## Ta4Ge3P in C2
r2SCAN+SOC results
ΔHf: -0.27 eV/atom

## cubic IrNiCuAl in F-43m
r2SCAN results
volume per atom: 12.3 Å³/atom

## rhombohedral Na2MoBr6 in R-3, under uniaxial strain of -4.5% in the [11-20] direction
r2SCAN+rVV10 results
total magnetic moment per atom: 0.22 μ_B/atom

## tetragonal LaRuCuB2 in I-4m2
PET-OMat-S (machine-learned potential) results
elastic constant C44: 65.14 GPa
νH: 0.256
polycrystalline longitudinal sound velocity: 5.427 km/s
S-wave velocity of the polycrystalline material: 3.107 km/s
θD from the mean sound velocity: 420.1 K

## tetragonal MgAc2O4 in I4/mmm
MACE-MPA-0 (machine-learned potential) results
B0: 124 GPa

## orthorhombic V3Pd6ZnCd2 in Cmmm
r2SCAN results
remark: doubtful: the cells may be in different spin or electronic states, so their differences needn't come from the stated change
mean density of states in a window of roughly ±0.4 eV centred on EF: 0.640 states/eV per atom
largest normal-mode wavenumber at the simulation cell's Brillouin-zone center: 246.2 cm⁻¹
mixing enthalpy with respect to P4/mmm VPd2Zn and P4/mmm VPd2Cd: -7.770 meV atom⁻¹

## tetragonal Hf3Zn2In in P4/mmm
LDA results
volume per atom: 17.8 Å³/atom

## Ba3HfZr2O9 in P-3m1
r2SCAN results
total (electronic + ionic) dielectric constant: 47.2